Computed values

## rhombohedral CsLuC2O6 in R-3m
HSE06 results
net spin moment: 0.00 μB/atom

## monoclinic Li3N3Br2 in C2/m
r²SCAN results
mean atomic volume: 16.0 Å³ per atom

## tetragonal silicon ditelluride in I-42d
r2SCAN+rVV10 results
electron effective mass for density of states calculations: 0.73 mₑ
electron effective mass in the lightest direction: 0.43 mₑ
m*e along the heaviest axis: 0.55 mₑ
splitting between the lowest and next conduction bands at the conduction band minimum: 0.12 eV
hole density-of-states effective mass: 0.51 mₑ
effective hole mass mh* along the direction of smallest mass: 0.36 mₑ

## rock-salt SnAs in Fm-3m
r²SCAN results
theoretical density: 6.77 g/cm³
cohesive energy: 3.11 eV atom⁻¹
density of states at the Fermi level: 0.307 per eV per atom

## NaBaP in P-62m
r²SCAN results
high-frequency dielectric constant ε∞ (r2SCAN): 7.31

## orthorhombic Cu4K3Se4 in Amm2
r2SCAN+rVV10 results
theoretical density: 4.54 g/cm³
cohesive energy: 3.41 eV atom⁻¹
density of states at the Fermi level: 0.214 per eV per atom

## Heusler GaTiRu2 in Fm-3m
anisotropic Eliashberg theory in PBEsol results
superconducting critical temperature Tc (anisotropic Migdal–Eliashberg): 1.4 K

## orthorhombic YSeI in Pmmn
DD-r2SCANH with spin-orbit coupling results
offset of the lowest direct gap above the band gap computed with DD-r²SCANH: 0.02 eV

## hexagonal NaC8 in P6/mmm
r²SCAN results
formation energy from the elements: 0.00 eV atom⁻¹

## CaSn in Cmcm
r²SCAN results
bulk resistivity at room temperature: 39.3 μΩ-cm

## Ti2CuSb3 in P-4m2
r²SCAN results
theoretical density: 7.35 g/cm³
formation energy with respect to competing phases: 71 meV/atom
cohesive energy: 3.81 eV atom⁻¹
density of states at the Fermi level: 0.62 per eV per atom

## triclinic PbSr2Na2O5 in P-1
PBEsol, Reuss's bound at 300 K results
BR (300 K, PBEsol): 70.3 GPa

## trigonal SrRa2I6 in P-3m1
r2SCAN+rVV10 results
wavenumber of the softest optical phonon: 28 cm⁻¹
frequency of the highest phonon mode: 132 cm⁻¹

## Ba2TiPoO6 in R-3
r²SCAN results
electron effective mass for density of states calculations: 4.13 mₑ
electron effective mass in the lightest direction: 1.87 mₑ
m*e along the heaviest axis: 1.90 mₑ
splitting between the lowest and next conduction bands at the conduction band minimum: 0.10 eV
hole density-of-states effective mass: 1.03 mₑ
effective hole mass mh* along the direction of smallest mass: 0.43 mₑ

## trigonal NbTa2 in P-3m1
r²SCAN results
net spin moment: 0.00 μB/atom

## Tl2O in P-3m1
r2SCAN+rVV10 results
lowest zone-center optical phonon frequency: 44 cm⁻¹
maximum zone-center phonon frequency with LO-TO splitting: 392 cm⁻¹
smallest principal static dielectric constant: 16.43

## tetragonal SnCdTl2Se4 in I-42m
r²SCAN results
net spin moment: 0.00 μB/atom

## ZrSnF6 in P2/c
r2SCAN+rVV10 results
net spin moment: 0.00 μB/atom

## orthorhombic AlZn2SbN4 in Pmn21
r²SCAN results
formation energy from the elements: -0.40 eV atom⁻¹

## rhombohedral Sn4SrAs5 in R-3m
r²SCAN results
mean atomic volume: 24.9 Å³ per atom

## tetragonal KBrCl in I4/mmm
HSE06 results
calculated minimum direct band gap: 3.41 eV

## tetragonal Ta4SiTe4 in P4/mcc
r2SCAN+rVV10 results
formation energy from the elements: -0.56 eV atom⁻¹

## tetragonal Ni2MgAs2 in I4/mmm
r²SCAN results
formation energy from the elements: -0.30 eV atom⁻¹

## orthorhombic GeOsS in Pmn21
r²SCAN results
theoretical density: 10.16 g/cm³
formation energy with respect to competing phases: -34 meV/atom
cohesive energy: 5.30 eV atom⁻¹